Calculated properties

At the DFT-r2SCAN level, PdAu5Zn6 (Immm, no. 71) shows a N(EF) with SOC of 0.25 per eV per atom.
According to DFT-r2SCAN, Sc5Al (Cmmm) has an average Bader charge of Sc of 0.57 e and an average Bader charge of Al of -2.37 e.
According to r2SCAN+SOC, BaLaSb2Te6 (P21/c, no. 14) has a spin splitting ΔEVB of 0.00 meV, a valence-band spin-splitting coefficient α of 0.00 eV Å, a SOC-induced conduction-band spin splitting of 0.00 meV and a spin-splitting coefficient αCB of 0.00 eV Å.
According to DFT-r2SCAN, Ruddlesden–Popper Li2SrTa2O7 (I4/mmm, no. 139) has a me* (∥ ab) of 0.31 m_0.
According to r2SCAN+rVV10, Ba4La3YTe8 (R-3m, no. 166) has an EFG Vzz (La) of 1.04 ×10²¹ V/m², a (Vxx − Vyy)/Vzz at the La site of 0.22, a magnitude of CQ(La) of 5.18 MHz, a highest nuclear quadrupole resonance frequency of lanthanum of 1.10 MHz, an EFG Vzz (Y) of -0.14 ×10²¹ V/m² and a (Vxx − Vyy)/Vzz at the Y site of 0.00.
At the DFT-r2SCAN level, RhGa2Sn (Cmcm, no. 63) shows an atomic volume of 17.6 Å³ per atom.
At the r2SCAN+SOC level, BiScO4 (Cmmm, no. 65) shows a spin splitting ΔEVB of 0.00 meV, a valence-band spin-splitting coefficient α of 0.00 eV Å, a SOC-induced conduction-band spin splitting of 0.00 meV and a spin-splitting coefficient αCB of 0.00 eV Å.
According to DFT-r2SCAN, ZrNbO4 (Cmmm, no. 65) has an atomic volume of 12.4 Å³ per atom.
At the DFT-r2SCAN level, InGaO3 (R-3, no. 148) shows a magnitude of CQ(Ga) of 8.82 MHz, a highest nuclear quadrupole resonance frequency of gallium of 4.41 MHz, an EFG Vzz (O) of -4.67 ×10²¹ V/m², a (Vxx − Vyy)/Vzz at the O site of 0.58, a magnitude of CQ(O) of 2.89 MHz and a highest nuclear quadrupole resonance frequency of oxygen of 0.821 MHz.
According to DFT-r2SCAN, Zr2AlSi2 (C2/c, no. 15) has a CIELAB lightness L* of 76, an a* coordinate in CIELAB color space of 1, a CIELAB b* (+ yellow, − blue) of 0.00 and a CIELAB chroma C* of 1.
At the r2SCAN+rVV10 level, CsY(SeO3)Cl2 (P21/c, no. 14) shows an electron effective mass me* along the b direction of 3.3 m_0 and an electron m* (∥ a) of 4.3 m_0.
At the DFT-r2SCAN level, Y2IrIn8 (P4/mmm, no. 123) shows a shear modulus G of 34.7 GPa, a tensile modulus of 90.0 GPa, a Poisson's ratio σ of 0.30, a density of 8.27 g/cm^3, a bulk modulus B of 73.2 GPa and a universal elastic anisotropy index of 0.08.